Within transition-state theory on optB88-vdW//r²SCAN+rVV10, HfCl4 adsorbed on a full inhibitor layer of 3-hexyne (bound by hexyne → C6H9* + ½ H2; 2.8 per nm²) on bare (100) face of TiN (at a gas pressure of 10 Pa, in a 1.78 nm² simulation cell) (remark: not checked against measurements; its electronic state is in doubt; with estimated vibrations) is found to have a log10 of the equilibrium fractional coverage by the intact molecule at 250 °C, ignoring reactions of -8.2.
MoF6 adsorbed on a full inhibitor layer of bis(dimethylamino)dimethylsilane (bound by SiMe2(NMe2)2 + H* → SiC4H12N* + C2H7N; 1.8 per nm²), less one molecule per cell, on amorphous Al2O3 with 7.2 OH per nm² (1.11 nm² cell, gas at 10 Pa) was studied in transition-state theory on optB88-vdW//r²SCAN+rVV10 (remark: not checked against measurements; one patch of a glass that a learned potential made; the slab has a lower form; with estimated vibrations), where its log10 of the equilibrium fractional coverage by the intact molecule at 400 °C, ignoring reactions equals -6.0.
Within transition-state theory on HSE06-D3(BJ)//r²SCAN+rVV10, acetic acid adsorbed on amorphous TiO2 surface with an OH density of 4.1 nm⁻² (at a gas pressure of 10 Pa, in a 1.46 nm² simulation cell) (remark: not checked against measurements; one patch of a glass that a learned potential made) is found to have a log10 of the equilibrium fractional coverage by the intact molecule at 250 °C, ignoring reactions of -1.8.
HfI4 adsorbed on pristine C54-TiSi2(001) (at a gas pressure of 10 Pa, in a 1.57 nm² simulation cell) was studied in transition-state theory on rev-vdW-DF2//r²SCAN+rVV10 (remark: not checked against measurements; the slab has a lower form), where its log10 of the equilibrium fractional coverage by the intact molecule at 250 °C, ignoring reactions equals 0.0.
Within transition-state theory on r²SCAN+rVV10, MoCl5 adsorbed on a full inhibitor layer of thiophene (bound by thiophene → C4H4S*; 2.7 per nm²) on clean W(110) (at a gas pressure of 10 Pa, in a 1.48 nm² simulation cell) (remark: not checked against measurements; the adsorbed precursor is ionized, so this holds only at about one per cell; with estimated vibrations) is found to have a log10 of the equilibrium fractional coverage by the intact molecule at 400 °C, ignoring reactions of -0.1.
PCl3 adsorbed on methylated amorphous SiO2 (a model of SiOCH), with 2.8 Si-CH3 and 1.4 OH per nm² (1.45 nm² cell, gas at 10 Pa) was studied in transition-state theory on r²SCAN+rVV10 (remark: not checked against measurements; one patch of a glass that a learned potential made; the slab may have a lower form), where its log10 of the equilibrium fractional coverage by the intact molecule at 250 °C, ignoring reactions equals -8.0.
Within transition-state theory on r²SCAN+rVV10, H2 adsorbed on amorphous Si3N4 with 4.3 NH2 and 4.3 NH per nm², carrying the product of N-H* + RuCp2 → N-Ru(C5H5)* + CpH (1.16 nm² cell, gas at 10 Pa) (remark: not checked against measurements; one patch of a glass that a learned potential made; the reference surface relaxed to a lower form; the slab has a lower form) is found to have a log10 of the equilibrium fractional coverage by the intact molecule at 250 °C, ignoring reactions of -8.1.
Within transition-state theory on r²SCAN+rVV10, HfCl4 adsorbed on a full inhibitor layer of butylphosphonic acid (bound by BuPO3H2 + OH* → PC4H10O3* + H2O; 3.4 per nm²), less one molecule per cell, on model native oxide of Mo: a-MoO3, 4.1 OH nm⁻² (at a gas pressure of 10 Pa, in a 1.46 nm² simulation cell) (remark: not checked against measurements; one patch of a glass that a learned potential made; the reference layer relaxed to a lower form; with estimated vibrations) is found to have a log10 of the equilibrium fractional coverage by the intact molecule at 250 °C, ignoring reactions of -0.5.
Butanethiol adsorbed on GaN(0001), with OH on three in four of the top Ga atoms and H2O on the rest (1.05 nm² cell, gas at 10 Pa) was studied in transition-state theory on r²SCAN+rVV10 (remark: not checked against measurements; the polar slab has an unscreened field; the slab has a lower form), where its log10 of the equilibrium fractional coverage by the intact molecule at 250 °C, ignoring reactions equals -7.7.
Within transition-state theory on r²SCAN+rVV10, MoO2Cl2 adsorbed on a full inhibitor layer of trimethoxy(phenyl)silane (bound by SiPh(OMe)3 → SiC9H13O3* + ½ H2; 1.3 per nm²) on clean Mo(110) (at a gas pressure of 10 Pa, in a 1.54 nm² simulation cell) (remark: not checked against measurements; with estimated vibrations) is found to have a log10 of the equilibrium fractional coverage by the intact molecule at 400 °C, ignoring reactions of 0.0.
Within transition-state theory on r²SCAN+rVV10, MoCl5 adsorbed on a full inhibitor layer of acetylacetone (enol) (bound by Hacac → C5H7O2* + ½ H2; 2.7 per nm²) on clean Cu(111) (at a gas pressure of 10 Pa, in a 1.48 nm² simulation cell) (remark: not checked against measurements; the inhibitors move aside, over an unknown barrier; with estimated vibrations) is found to have a log10 of the equilibrium fractional coverage by the intact molecule at 400 °C, ignoring reactions of 0.0.
Within transition-state theory on ωB97M-V//r²SCAN+rVV10, H2 adsorbed on a full inhibitor layer of bis(dimethylamino)dimethylsilane (bound by SiMe2(NMe2)2 + H* → SiC4H12N* + C2H7N; 1.7 per nm²) on amorphous HfO2 surface with an OH density of 6.7 nm⁻² (at a gas pressure of 10 Pa, in a 1.19 nm² simulation cell) (remark: r2SCAN+rVV10 missed its lab check on layers' densities and losses; one patch of a glass that a learned potential made) is found to have a log10 of the equilibrium fractional coverage by the intact molecule at 250 °C, ignoring reactions of -6.9.
(dimethylamino)trimethylsilane adsorbed on clean Co(0001) (at a gas pressure of 10 Pa, in a 0.84 nm² simulation cell) was studied in transition-state theory on r²SCAN+rVV10, where its log10 of the equilibrium fractional coverage by the intact molecule at 250 °C, ignoring reactions equals -4.3.
Within transition-state theory on rev-vdW-DF2//r²SCAN+rVV10, Hf(NO3)4 adsorbed on a full inhibitor layer of acetic acid (bound by AcOH → C2H3O2* + ½ H2; 7.6 per nm²), less one molecule per cell, on bare Ru(0001) (1.57 nm² cell, gas at 10 Pa) (remark: not checked against measurements; the adsorbed precursor has a lower state, perhaps behind a barrier; the adsorbed precursor is ionized, so this holds only at about one per cell; with estimated vibrations) is found to have a log10 of the equilibrium fractional coverage by the intact molecule at 250 °C, ignoring reactions of -7.0.
HfCl4 adsorbed on a full inhibitor layer of butanethiol (bound by BuSH + OH* → C4H9S* + H2O; 5.2 per nm²) on amorphous InGaZnO4 surface with an OH density of 6.9 nm⁻² (at a gas pressure of 10 Pa, in a 1.16 nm² simulation cell) was studied in transition-state theory on optB88-vdW//r²SCAN+rVV10 (remark: not checked against measurements; one patch of a glass that a learned potential made; the slab has a lower form; with estimated vibrations), where its log10 of the equilibrium fractional coverage by the intact molecule at 250 °C, ignoring reactions equals -10.1.
Trichloro(cyclopentadienyl)hafnium adsorbed on hydroxylated m-ZrO2(-111) with 4.5 bridging OH/nm² (at a gas pressure of 10 Pa, in a 1.33 nm² simulation cell) was studied in transition-state theory on optB88-vdW//r²SCAN+rVV10 (remark: not checked against measurements; includes a rearrangement of the surface), where its log10 of the equilibrium fractional coverage by the intact molecule at 250 °C, ignoring reactions equals 0.0.